| Formula | Case | Theory | Remark | Result |
|---|---|---|---|---|
| a-InGaZnO (In:Ga:Zn = 1:2:1) | O atom (bonded to 2 In and 1 Ga; 3.01 Å from the defect) at an O vacancy holding one H (charge +1; as H on metal; the missing O was bonded to 2 In and 1 Ga; nearest metals Ga at 1.9 Å, In at 2.3 Å, In at 2.3 Å, Zn at 3.0 Å and In at 3.7 Å) | r²SCAN | not checked against measurements; a learned potential made the glass; without the cell's charged background, about 0.2 eV higher per unit of positive charge; with the core hole its sign may differ | initial-state O 1s binding-energy shift (relative to its element's mean in the defect-free film) -0.03 eV; initial-state O 1s binding-energy shift (relative to the same atom without the defect) 0.27 eV |
| Fe_5/RuO2(110) (clean surface) | lowest in energy among the heaped or upright isomers | GGA-PBEsol | the slab's magnetism may be an artefact | shortest Fe-Fe distance within the cluster 2.30 Å; shortest distance to a surface O atom 1.85 Å; net Bader charge on the cluster 2.42 e; net Hirshfeld spin moment on the cluster 13.5 μB; adhesion energy against the free cluster frozen in this shape (positive if bound) 10.85 eV |